Computed values

Task: estimate the RPBE result for H diffusion along the Σ5 (001) twist grain boundary in bcc Mo (remark: the same calculation in r2SCAN missed its lab check).
Answer: H interstitial migration barrier along [310] 0.35 eV and H interstitial migration barrier along [-130] 0.35 eV